First-principles data

tetragonal ScCoC₂(001) surface in P4/nmm, ISPIN = 1 / r²SCAN / surface energy: 1.7 J m⁻²
hexagonal Co₃GaSn₂(10-10) surface in P6/mmm / r²SCAN / surface energy: 1.2 J m⁻²
tetragonal Tb₂TiAl₉(112) surface in P4/mmm / r²SCAN / surface energy: 1.3 J m⁻²
ScZr2Sb in I-4, (110) surface / r²SCAN / surface energy: 1.2 J m⁻²
tetragonal TiZnAl₂(100) surface in P4/mmm / r²SCAN+rVV10 / surface energy: 2.0 J m⁻²
monoclinic ordered Ba₀.₅Ca₀.₅Sb₂(10-3) surface in Pm / r²SCAN+rVV10 / surface energy: 0.6 J m⁻²
monoclinic Sr₂BeO₃(010) surface in C2/c / r²SCAN+rVV10 / surface energy: 1.0 J m⁻²
Cd2Sn2As3P in C2, (30-1) surface / r²SCAN+rVV10 / surface energy: 0.7 J m⁻²
rhombohedral Ca₂RhZn₃(11-23) surface in R-3m / r²SCAN / surface energy: 0.9 J m⁻²
monoclinic Zr₄Co₂In₅(10-3) surface in P2/m / r²SCAN / surface energy: 1.4 J m⁻²
Cr2AlC MAX phase in P63/mmc, (10-12) surface / r²SCAN / surface energy: 2.1 J m⁻²
rock-salt InSe(221) surface / RPBE / surface energy: 0.0 J m⁻²
tetragonal CuHg₂BS₄(114) surface in I-4 / r²SCAN / surface energy: 0.4 J m⁻²
cubic Ta₄CN₃(310) surface in Pm-3m / r²SCAN (remark: perhaps lowered by a distortion) / surface energy: 1.6 J m⁻²
tetragonal BaAuSn₃(110) surface in I4mm / r²SCAN / surface energy: 0.6 J m⁻²
trigonal SrPt₆B₄(11-20) surface in P-3m1 / r²SCAN / surface energy: 1.2 J m⁻²